β-SiC, B_C–B_C pair, 3C polytype, charge -1, spin 1/2, about C2v symmetry, nucleus: C with 4 Si at 1.88 to 1.91 Å, 3.11 Å from the atom with the most spin, mean of 2 alike by DD-PBE0 on HSE06 geometries → isotropic ¹³C hyperfine coupling constant 18.0 MHz, ¹³C anisotropic hyperfine parameter b (A∥ = a + 2b) 5.02 MHz, net spin within the atom's Voronoi cell 0.048 electrons
C [No. 227], Be_C–B_C pair, charge 0, spin 1/2, about Cs symmetry, nucleus: C with 4 C at 1.52 to 1.56 Å, 1.52 Å from the atom with the most spin by PBEsol on HSE06 geometries (remark: probably depends on the cell's size) → isotropic ¹³C hyperfine coupling constant -1.86 MHz, ¹³C anisotropic hyperfine parameter b (A∥ = a + 2b) 2.09 MHz, net spin within the atom's Voronoi cell 0.013 electrons